* CoRu (P4/mmm): LDA (VWN) density of states within about 0.2 eV of the Fermi energy 1.456 states/eV per atom, average vF 3.926 10⁵ m/s, max. atomic spin moment ms 0.000 μB
* rhombohedral In₂NSb (R3m): r²SCAN density of states within about 0.2 eV of the Fermi energy 0.305 states/eV per atom
* trigonal CuCo (P3m1), +1% biaxial (0001) strain at constant perpendicular cell length: GGA-PBE density of states within about 0.2 eV of the Fermi energy 0.730 states/eV per atom, spin polarisation near the Fermi level -53.56 %, max. atomic spin moment ms 1.703 μB, strain energy 2.360 meV per atom, average in-plane stress (σxx + σyy)/2 (tensile > 0) 4.073 GPa
* rock-salt zirconium(IV) carbide, uniaxial [001] strain of +1.5%: GGA-PBE density of states within about 0.2 eV of the Fermi energy 0.154 states/eV per atom, average vF 5.528 10⁵ m/s, strain energy 3.574 meV per atom, axial stress under uniaxial loading (tensile positive) 5.881 GPa
* hcp elemental lithium (P6₃/mmc), uniaxial [112̄0] strain of -1%: r²SCAN+rVV10 density of states within about 0.2 eV of the Fermi energy 0.455 states/eV per atom, average vF 8.448 10⁵ m/s, strain energy 0.041 meV per atom, axial stress under uniaxial loading (tensile positive) -0.057 GPa
* orthorhombic CuCoY (Imma): GGA-PBE density of states within about 0.2 eV of the Fermi energy 0.882 states/eV per atom, spin polarisation near the Fermi level -24.15 %, max. atomic spin moment ms 0.845 μB
* rhombohedral Mn₂SbPSe₆ (R3): rVV10 density of states within about 0.2 eV of the Fermi energy 0.368 states/eV per atom, spin polarisation near the Fermi level 84.74 %, max. atomic spin moment ms 3.758 μB
* Ge3C (P3m1): GGA-PBEsol density of states within about 0.2 eV of the Fermi energy 0.151 states/eV per atom
* tetragonal Nb₂MgSrO₆ (P4/mmm): GGA-PBEsol density of states within about 0.2 eV of the Fermi energy 0.315 states/eV per atom
* trigonal InTe₂ (P3̄m1), -1% (001) biaxial strain: r²SCAN density of states within about 0.2 eV of the Fermi energy 0.555 states/eV per atom
* TaNbN2 (Imm2): GGA-PBEsol (remark: doubtful) density of states within about 0.2 eV of the Fermi energy 0.067 states/eV per atom
* cubic GeNiSi (F4̄3m), -1% (001) biaxial strain: GGA-PBE density of states within about 0.2 eV of the Fermi energy 0.345 states/eV per atom, average vF 7.430 10⁵ m/s, strain energy 1.102 meV per atom, average in-plane stress (σxx + σyy)/2 (tensile > 0) -1.349 GPa
* orthorhombic AlHf₃N (Cmcm): GGA-PBE density of states within about 0.2 eV of the Fermi energy 0.482 states/eV per atom
* monoclinic WTaCSi (C2/m), +1.2% (001) biaxial strain: GGA-PBE density of states within about 0.2 eV of the Fermi energy 0.412 states/eV per atom
* TiNiSi2 (P4/mmm), +3% biaxial strain in the (001) plane, other dimensions held: GGA-PBEsol density of states within about 0.2 eV of the Fermi energy 0.491 states/eV per atom, strain energy 23.01 meV per atom, average in-plane stress (σxx + σyy)/2 (tensile > 0) 9.996 GPa
* rock-salt lanthanum monoarsenide (Fm3̄m), under 4 GPa pressure: GGA-PBEsol (remark: doubtful) density of states within about 0.2 eV of the Fermi energy 0.131 states/eV per atom
* face-centered cubic molybdenum: PW91 density of states within about 0.2 eV of the Fermi energy 1.304 states/eV per atom, average vF 5.302 10⁵ m/s
* Si5C4Ge (Imm2), -0.75% biaxial strain in the (001) plane: r²SCAN density of states within about 0.2 eV of the Fermi energy 0.078 states/eV per atom, strain energy 1.575 meV per atom, average in-plane stress (σxx + σyy)/2 (tensile > 0) -2.661 GPa
* Fe2BSb (P21), +1.5% biaxial strain in the (001) plane: r²SCAN density of states within about 0.2 eV of the Fermi energy 0.446 states/eV per atom, spin polarisation near the Fermi level -42.20 %, max. atomic spin moment ms 2.652 μB
* orthorhombic ScB₃N₄ (Pmm2): PBE+D3(BJ) density of states within about 0.2 eV of the Fermi energy 0.140 states/eV per atom
* ReMoS₄, freestanding sheet, +1% uniaxial strain along the shortest lattice vector: GGA-PBEsol density of states within about 0.2 eV of the Fermi energy 0.528 states/eV per atom, strain energy 0.955 meV per atom, uniaxial stress (tension positive) 0.958 N/m
* SrScB4C4 (P4/m), -2% uniaxial strain along [110]: GGA-PBE density of states within about 0.2 eV of the Fermi energy 0.112 states/eV per atom
* monoclinic Pt₃ZrSi₃Ge (Pm), under 12 GPa pressure: GGA-PBEsol density of states within about 0.2 eV of the Fermi energy 0.383 states/eV per atom
* WVO4 (Cmmm): GGA-PBE density of states within about 0.2 eV of the Fermi energy 0.442 states/eV per atom, spin polarisation near the Fermi level 59.06 %, max. atomic spin moment ms 1.674 μB
* CoNiSi2 (Pmn21), -1.5% biaxial strain in the (100) plane: GGA-PBE density of states within about 0.2 eV of the Fermi energy 0.331 states/eV per atom, strain energy 1.678 meV per atom, average in-plane stress (σxx + σyy)/2 (tensile > 0) -1.553 GPa
* GdRh3B (Pm-3m), -2.4% uniaxial strain along [001]: GGA-PBEsol density of states within about 0.2 eV of the Fermi energy 0.680 states/eV per atom, spin polarisation near the Fermi level 0.16 %, max. atomic spin moment ms 6.805 μB, strain energy 8.649 meV per atom, axial stress under uniaxial loading (tensile positive) -8.082 GPa
* monoclinic NiIrGeSi (Pm), -0.75% (001) biaxial strain: GGA-PBEsol density of states within about 0.2 eV of the Fermi energy 0.342 states/eV per atom, strain energy 1.507 meV per atom, average in-plane stress (σxx + σyy)/2 (tensile > 0) -2.253 GPa
* Ag2CuIn (P-6m2), at 4 GPa: GGA-PBEsol (remark: doubtful) density of states within about 0.2 eV of the Fermi energy 0.226 states/eV per atom
* rhombohedral Nb₂Ta₂C₃Si (R3m): r²SCAN density of states within about 0.2 eV of the Fermi energy 0.505 states/eV per atom
* hexagonal Al₄AsPS₃ (P6̄m2): r²SCAN density of states within about 0.2 eV of the Fermi energy 0.130 states/eV per atom
* SnMoS4 (P-3m1): DFT-LDA density of states within about 0.2 eV of the Fermi energy 0.235 states/eV per atom
* WReSe4 (P-6m2): LDA (VWN) density of states within about 0.2 eV of the Fermi energy 0.557 states/eV per atom